First-principles data

MACE-MPA-0 (machine-learned potential) gives Mo5CoPd3Pt (Pmm2) a ΔH_f of -0.02 eV atom⁻¹.

RPA@PBEsol gives C4MoSi3 (Fmm2, #42) (Aem2 order) (remark: doubtful: it includes the strain energy of another functional's geometry) a ΔH_f of 0.21 eV atom⁻¹.

TM predicts that O6Sr2TaZr (I4/m, #87) (remark: doubtful: it includes the strain energy of another functional's geometry) has a ΔH_f of -3.18 eV atom⁻¹.

r2SCAN gives AsBiCa2Cd (Cmc2_1, #36) a ΔH_f of -0.95 eV atom⁻¹.

PBEsol gives S5SnSr4 (I4/m, #87) a ΔH_f of -1.85 eV atom⁻¹.

r2SCAN gives Lu3Si7 (Cmmm, #65) a ΔH_f of -0.38 eV atom⁻¹.

r2SCAN gives GeMn6Zn (P-6m2, #187) (remark: doubtful: it includes the strain energy of another functional's geometry) a ΔH_f of 0.24 eV atom⁻¹.

PBEsol predicts that O6VY3 (R3, #146) has a ΔH_f of -3.21 eV atom⁻¹.

PBEsol gives La3MgS (Pmmm, #47) a ΔH_f of -0.76 eV atom⁻¹.

PET-OMat-S (machine-learned potential) gives rubidium lead bromide (R-3c, #167) a ΔH_f of -1.41 eV atom⁻¹.

r2SCAN predicts that F6MnPbZn (P312, #149) has a ΔH_f of -2.68 eV atom⁻¹.

r2SCAN predicts that GeHg3O4 (P1, #1) has a ΔH_f of -0.86 eV atom⁻¹.

PET-MAD-S 1.6 (machine-learned potential) gives As3Ga4InP2 (Imm2, #44) a ΔH_f of -0.44 eV atom⁻¹.

PBEsol+D3 gives La2Li3AlGa4 (P-4m2) (remark: doubtful: it includes the strain energy of another functional's geometry) a ΔH_f of -0.45 eV atom⁻¹.

LAK gives TaVSi (P-62m) (remark: doubtful: it includes the strain energy of another functional's geometry) a ΔH_f of -0.63 eV atom⁻¹.

r2SCAN gives As5In6Sb (P3m1, #156) a ΔH_f of -0.35 eV atom⁻¹.

GAM predicts that C2TaTi3Tl2 (P3m1, #156) has a ΔH_f of -0.13 eV atom⁻¹.

MACE-MPA-0 (machine-learned potential) predicts that HfWMn4 (P-3m1) has a ΔH_f of -0.21 eV atom⁻¹.

PBEsol predicts that Cs4RbAuO2S (P4/mmm) has a ΔH_f of -1.03 eV atom⁻¹.

LDA predicts that BaAgIn6 (P4/mmm) has a ΔH_f of -0.32 eV atom⁻¹.

r2SCAN predicts that CoO3Pt (Cmmm, #65) has a ΔH_f of -0.88 eV atom⁻¹.

MS-PBEl gives Al2InN7Sc4 (R-3m, #166) (remark: doubtful: it includes the strain energy of another functional's geometry) a ΔH_f of -1.28 eV atom⁻¹.

SevenNet-l3i5 (machine-learned potential) predicts that AsB5InSb5 (P3m1, #156) has a ΔH_f of 0.33 eV atom⁻¹.

In experiments on PdSi (Pnma), the formation enthalpy is -57.8 kJ/mol. PET-OMat-S (machine-learned potential) gives palladium monosilicide (Pm-3m, #221) a ΔH_f of -0.28 eV atom⁻¹.

PBEsol gives HfTi4C4P (I4/mmm) a ΔH_f of -0.71 eV atom⁻¹.

rSCAN gives Ni3SbSn2 (P4/mmm, #123) (remark: doubtful: it includes the strain energy of another functional's geometry) a ΔH_f of 0.14 eV atom⁻¹.

GAM predicts that Cu4Sb4Sr (I4/m, #87) (remark: doubtful: it includes the strain energy of another functional's geometry) has a ΔH_f of 0.18 eV atom⁻¹.

LDA gives Ca2MgSe7Si2 (P-42_1m, #113) (remark: doubtful: it includes the strain energy of another functional's geometry) a ΔH_f of -1.03 eV atom⁻¹.

LDA predicts that AgCuIn2Ni2 (P-6m2, #187) has a ΔH_f of 0.08 eV atom⁻¹.

PET-OMAD-S (machine-learned potential) gives BiCu3 (R-3m, #166) a ΔH_f of 0.11 eV atom⁻¹.

r2SCAN+D3(BJ) gives SiH3F (P21/c) a ΔH_f of -0.81 eV atom⁻¹.

LDA predicts that CaScIn6 (P4/mmm) (remark: doubtful: it includes the strain energy of another functional's geometry) has a ΔH_f of -0.39 eV atom⁻¹.